First-principles data

r2SCAN+rVV10 gives the etch step *IrBr2 + *Br → IrBr3(g) (the Ir is an adatom, and takes Br from the terrace) on (111) surface of iridium carrying 1.0 Br per nm² on the terrace (surface unit cell of 1.02 nm²) an Ir-Br separation at the saddle point (bond formed in the reaction) of 3.42 angstrom, a length of the shortest of 3 scissile Ir-Br bonds in the transition-state geometry of 2.46 angstrom, a length of the longest of 3 scissile Ir-Br bonds in the transition-state geometry of 3.86 angstrom and a lower bound on the imaginary frequency of the transition state of 23 cm^-1. r2SCAN on r2SCAN+rVV10 geometries predicts that the reaction Si-CH3 + CH3OH → Si-OCH3 + CH4 of one molecule with one Si-CH3 bond in non-crystalline SiCN hydrogenated to 39 at.% H (cell formula Si36N22C28H54) (one bond chosen for a low TS, 1.86 Å long, coordination 2 N + 2 C at the attacked Si and 3 H + 1 Si at the leaving C, angles to the bond at that C 110°, 111°, 112°) (remark: the same calculation in r2SCAN+rVV10 missed its lab check on reaction energies; the glass is a bond-switching model) has an E(reacted glass) + E(gas-phase by-product) − E(pristine glass) − E(gas-phase reactant) of -1.26 eV. PBEsol (partly with r2SCAN force constants) + T-matrix and Boltzmann transport predicts that Br on C's site in 3C-SiC in F-43m (charge +3, no free-carrier scattering, 1e20 defects/cm³) (remark: the same calculation in r2SCAN missed its lab check on dopants that give free carriers; the defect's scattering is probably a little low; may not be converged in the phonon mesh; from a small supercell, whose images affect the defect strongly) has a κ_lat at 300 K with the defect modeled as a pure force-constant perturbation of 276 W/(m K). optB88-vdW//r2SCAN+rVV10 gives trimethoxy(phenyl)silane adsorbed on amorphous Al2O3 with 7.2 OH per nm² (2.22 nm² cell) (remark: not checked against measurements; one patch of a glass that a learned potential made; the slab has a lower form) a non-dissociative adsorption energy (negative if bound) of -1.83 eV. CCSD(T)//ωB97X-D3(BJ) predicts that dissociative electron ionisation of isolated GeF2(OH)2 (products: GeF2(OH), OH⁺, 2 e⁻) (remark: not checked against measurements) has a thermodynamic energy threshold E_thr at 0 K of 17.51 eV. PBE0-D3(BJ)//ωB97X-D3(BJ) gives gaseous SiH3(iPr) (name: isopropylsilane) (remark: not checked against measurements) an IE_v of 10.11 eV and an adiabatic ionization energy (AIE) of 9.11 eV. optB88-vdW//rev-vdW-DF2 predicts that the reaction CHC* → C2* + H* on Al-terminated γ-TiAl(110) (remark: the same calculation in rev-vdW-DF2 missed its lab check) has an activation energy from the adsorbed reactant of 1.25 eV. r2SCAN+rVV10 predicts that the reaction [C4H10O3P]H* + Hf(NMe2)4 → [C4H10O3P]Hf(NMe2)3* + HNMe2 (Hf(NMe2)4 = tetrakis(dimethylamido)hafnium) at a full inhibitor layer of butylphosphonic acid (bound by BuPO3H2 → PC4H10O3* + ½ H2; 5.7 per nm²), less one molecule per cell, on clean Ru(0001) surface (1.57 nm² surface unit cell) (remark: not checked against measurements; a chelated product may be lower; a product has no bond to the surface, and might desorb; the reference layer relaxed to a lower form; the separated products may be too high) has a reaction energy from the separated reactants to the separated products of 0.14 eV.